First-principles data

HSE06 hybrid DFT gives TaMo3W2Al2 (I4mm) a volume of 15.7 Å³/atom.

DFT (PBEsol) gives Ta8V (I4/mmm) a lowest zone-centre optic mode frequency (negative when imaginary) of 78.28 cm-1.

r2SCAN+SOC gives the (110) surface of ScAg8 (I4/mmm) (6.1 Å film) a D(E) averaged from about 0.2 eV below to about 0.2 eV above EF of 0.427 states/eV per atom.

HSEsol gives Cu3Ga2Hf2Ni (P3m1) a D(E) averaged from about 0.2 eV below to about 0.2 eV above EF of 0.300 states/eV per atom.

MACE-MPA-0 (machine-learned potential) predicts that Co6Sc4TaZr (I4/mmm) has an arithmetic mean of the Voigt and Reuss shear moduli of 59.61 GPa, a Young's modulus (Voigt–Reuss–Hill average) of 154.9 GPa, a largest normal-mode wavenumber at the simulation cell's Brillouin-zone center of 254.9 cm-1, an enthalpy of mixing ΔH_mix from the P4/mmm end members Sc2ZrCo3 and Sc2TaCo3 of 5.138 meV per atom, a Poisson's ratio (Voigt–Reuss–Hill average) of 0.299 and a polycrystalline longitudinal elastic wave velocity vl of 5.339 km s⁻¹.

HSE06 hybrid DFT predicts that Zn2CdHg4STe6 (Cm) has a mean Cd–neighbor distance (4 nearest neighbors) of 2.816 Å and a mean Zn–neighbor distance (4 nearest neighbors) of 2.633 Å.

HSE06 hybrid DFT gives a (100) slab of Ge2MgSrZn (I-4m2) (slab thickness = 6.6 Å) (remark: doubtful) a D(E) averaged from about 0.2 eV below to about 0.2 eV above EF of 0.377 states/eV per atom.

MS-B86bl predicts that neutral Bi_i in Bi2CaSn2 (Cmcm) (30-atom host supercell, chemical potentials taken from the elemental phases) (remark: doubtful: it includes the strain energy of another functional's geometry) has an energy of formation of 1.00 eV.